Hf$_5$Ge$_4$ in Pnma, #62, (101) facet | r2SCAN | electron work function 4.1 eV
Y$_2$RuIr$_3$ in R-3m, #166, (21-31) facet | r2SCAN | electron work function 3.6 eV
Nb$_3$Ni$_2$Si in Cmcm, #63, (010) facet, spin-restricted | r2SCAN | electron work function 4.5 eV
Ta$_3$Pd$_6$Hg$_2$ in Pmmn, #59, (001) facet | r²SCAN+rVV10 | electron work function 4.3 eV
Ba$_2$RuGe$_3$ in P-62m, #189, (10-10) facet | r²SCAN+rVV10 | electron work function 2.0 eV
Nb$_2$CoOsSn$_2$ in I-42d, #122, (102) facet | r2SCAN | electron work function 4.3 eV
HfGa2Al in I-4m2, (110) surface | r2SCAN | electron work function 4.2 eV
Ti$_6$Ru$_7$Al in R-3, #148, (02-21) facet | r2SCAN | electron work function 3.9 eV
VNi$_2$Be in P4/mmm, #123, (102) facet, spin-restricted | r2SCAN | electron work function 5.0 eV
orthorhombic dimanganese boride, (133) facet | r2SCAN | electron work function 4.3 eV
CoIr$_2$ in P6$_3$/mmc, #194, (10-10) facet | r2SCAN | electron work function 5.2 eV
ThFeGe$_2$ in P2$_1$/m, #11, (11-2) facet | r2SCAN | electron work function 4.0 eV